| Formula | Symmetry | Case | Theory | Result |
|---|---|---|---|---|
| Cd3S2Te | I-4m2 | - | r2SCAN meta-GGA | frequency of the highest optical mode at Γ in the computed cell 275.3 cm⁻¹ |
| Li$_{4}$Si$_{2}$PN$_{3}$ | Amm2 | - | PET-OMat-S (machine-learned potential) | frequency of the highest optical mode at Γ in the computed cell 1177 cm⁻¹ |
| c-Si | - | - | DFT (PBE) | frequency of the highest optical mode at Γ in the computed cell 503.2 cm⁻¹ |
| W$_{2}$SeS$_{3}$ | Cm | - | PET-OMat-S+D3(BJ) (machine-learned potential) | frequency of the highest optical mode at Γ in the computed cell 421.0 cm⁻¹; enthalpy of mixing ΔH$_{mix}$ from the R3m end members WS$_{2}$ and WSe$_{2}$ -0.292 meV per atom |
| Y7InO12 | Pm | - | SevenNet-0 (machine-learned potential) | frequency of the highest optical mode at Γ in the computed cell 603.6 cm⁻¹ |
| CaBe$_{2}$As$_{2}$ | C2/m | - | DFT (PBE) | frequency of the highest optical mode at Γ in the computed cell 492.2 cm⁻¹ |
| BiSbO$_{2}$Br$_{2}$ | - | freestanding sheet | DFT-LDA | frequency of the highest optical mode at Γ in the computed cell 532.2 cm⁻¹ |
| ReWS$_{4}$ | - | freestanding sheet | PET-OMAD-S (machine-learned potential) | frequency of the highest optical mode at Γ in the computed cell 392.8 cm⁻¹ |